rev-vdW-DF2 gives a neutral native Ge interstitial in Ge3N4 (trigermanium tetranitride) [I-43d, cubic] (supercell of 28 atoms, under nitrogen-rich conditions) (remark: doubtful: it includes the strain energy of another functional's geometry) an E_f of 8.09 eV.
PET-OMat-S (machine-learned potential) gives NaCuZn2H6 [Fm-3m] a highest Gamma-point phonon wavenumber of the calculated cell of 1542 cm-1.
PBE+D3(BJ) predicts that a 2D form of TaS2 (tantalum disulphide) [R-3m, rhombohedral] (4-layer) has an average nearest-neighbor distance ⟨d_NN⟩ of 2.467 angstrom, an out-of-plane distance between the outermost atoms of 20.91 angstrom and an average interlayer spacing of 5.939 angstrom.
PBEsol predicts that the NiPdSi2 (0 1 0) surface [Pmc21, orthorhombic] (17.5 Å thick layer) has a calculated band gap of 0.00 eV.
PBE predicts that a neutral Au vacancy in AsAuNa2 [Cmcm, orthorhombic] (cell size N_atoms = 32) (remark: doubtful) has a net spin magnetic moment per cell of 0.313 Bohr magnetons and a largest atomic spin magnetic moment of 0.047 Bohr magnetons.
PBE gives LiMg2Ag3 [P-3m1] a V/N of 17.8 Å^3/atom.
SevenNet-l3i5 (machine-learned potential) gives W2CrMoO12 [P4] a V/N of 13.9 Å^3/atom.
MACE-MPA-0+D3(BJ) (machine-learned potential) predicts that AlGa2InP3Sb [Pm, monoclinic] has a polycrystalline P-wave velocity of 5.011 km/s, a v_t (polycrystal) of 2.568 km/s and a Debye temperature from elastic constants of 299.6 K.
PBE gives the tetragonal diiron arsenide (1 0 0) surface [P4/nmm, tetragonal] (5.5 Å thick layer) an average nearest-neighbor distance ⟨d_NN⟩ of 2.442 angstrom, a geometric slab thickness excluding atomic radii of 3.974 angstrom and a shortest interatomic distance of 2.439 angstrom.
PBEsol gives ScAl2InO6 [R3] a static k value of 14.5.
HSE06@PBE predicts that the CdMgO3Zn (11-20) surface [P3m1, trigonal] (9.4 Å thick layer) has a calculated E_g (direct) of 2.241 eV.
PBE+D3(BJ) predicts that PtSe4Sn [P2/m, monoclinic] (remark: doubtful) has an average DOS within approximately ±0.2 eV of the Fermi level of 0.089 states/eV per atom.